DFT results

GGA-PBEsol gives rhombohedral MgCd₄S₄Se (space group R3m, #160) a density of 4.515 g/cm³, a mean distance to the nearest neighbour of 2.515 Å, a lattice constant a of 4.140 Å, a lattice constant c of 50.63 Å and a mean distance from the Cd site to its 4 nearest neighbours of 2.550 Å.

r²SCAN predicts that InB5N6 (space group Cm) has a density of 4.446 g/cm³, a mean distance to the nearest neighbour of 1.539 Å, a lattice constant a of 11.67 Å, a lattice constant b of 2.610 Å, a lattice constant c of 6.231 Å and a β of the conventional cell of 95.65 °.

GGA-PBEsol predicts that hexagonal Pt₆SiGe₂ (space group P6̄, #174) has a density of 16.64 g/cm³, a mean distance to the nearest neighbour of 2.460 Å, a lattice constant a of 6.661 Å, a lattice constant c of 3.491 Å and a mean distance from the Pt site to its first shell of neighbours of 2.702 Å.

GGA-PBE gives tetragonal Hf₃NbO₈ (hafnium niobium oxide) (space group P4/mmm, #123) a density of 9.612 g/cm³, a mean distance to the nearest neighbour of 2.193 Å, a lattice constant a of 3.594 Å, a lattice constant c of 10.11 Å and a mean distance from the Nb site to its 8 nearest neighbours of 2.179 Å.

GGA-PBE gives tetragonal intermetallic HfGa₈ (space group I4/mmm, #139) a density of 7.434 g/cm³, a mean distance to the nearest neighbour of 2.905 Å, a lattice constant a of 9.128 Å, a lattice constant c of 3.948 Å and a mean distance from the Hf site to its 12 nearest neighbours of 2.965 Å.

GGA-PBEsol predicts that rhombohedral Zr₄C₃N (space group R3̄m, #166) has a density of 6.868 g/cm³, a mean distance to the nearest neighbour of 2.301 Å, a lattice constant a of 3.288 Å, a lattice constant c of 32.14 Å and a mean distance from the Zr site to its 6 nearest neighbours of 2.324 Å.

GGA-PBEsol gives monoclinic SnGe₃Se₄ (space group Pm, #6) a density of 5.889 g/cm³ and a mean distance to the nearest neighbour of 2.696 Å.

r²SCAN predicts that W7Nb (space group P-4m2) has a density of 17.45 g/cm³, a mean distance to the nearest neighbour of 2.611 Å, a lattice constant a of 5.088 Å, a lattice constant c of 5.071 Å and a mean distance from the Nb site to its 14 nearest neighbours of 2.955 Å.